Simulation summary

We ran LDA on B2 RuTi (space group Pm-3m) and found that its density of states within about 0.2 eV of the Fermi level is 0.261 states/eV per atom and its mean Fermi velocity is 7.080 10⁵ m/s.

We ran WC on cubic Ta-Al compound TaAl2 (space group Fm-3m) and found that its density of states within about 0.2 eV of the Fermi level is 1.082 states/eV per atom and its mean Fermi velocity is 3.585 10⁵ m/s.

When rhombohedral Ag (space group R-3m) is calculated with revTPSS, the density of states within about 0.2 eV of the Fermi level is 0.273 states/eV per atom and the mean Fermi velocity is 12.95 10⁵ m/s.

We ran PBE on monoclinic Cu-In-Sn compound CuIn2Sn2 (space group C2/c) (-1.5% [010] uniaxial strain) (remark: doubtful: the k-mesh, or the interpolation on it, may be too coarse) and found that its density of states within about 0.2 eV of the Fermi level is 0.361 states/eV per atom.

When TaWN2 (space group P3m1) is calculated with PBE, the density of states within about 0.2 eV of the Fermi level is 0.772 states/eV per atom and the mean Fermi velocity is 2.732 10⁵ m/s.

When hexagonal Co-Cu compound CoCu (space group P-6m2) (+0.75% biaxial strain parallel to (10-10)) is calculated with LDA, the density of states within about 0.2 eV of the Fermi level is 1.175 states/eV per atom, the mean Fermi velocity is 2.781 10⁵ m/s, the spin polarisation near the Fermi level is -64.70 %, the largest spin moment on one atom is 1.416 μB, the energy relative to the unstrained cell is 1.142 meV/atom and the mean in-plane stress, positive in tension is 2.448 GPa.

When orthorhombic Cu-Pd-Ni-Sn compound Cu4PdNiSn2 (space group Pmm2) (-3% biaxial strain parallel to (001)) is calculated with PBEsol, the density of states within about 0.2 eV of the Fermi level is 0.375 states/eV per atom, the energy relative to the unstrained cell is 16.99 meV/atom and the mean in-plane stress, positive in tension is -6.449 GPa.

When rhombohedral Mn-Co-Ni compound MnCo3Ni (space group R3m) is calculated with AM05, the density of states within about 0.2 eV of the Fermi level is 1.377 states/eV per atom, the spin polarisation near the Fermi level is -20.19 % and the largest spin moment on one atom is 1.529 μB.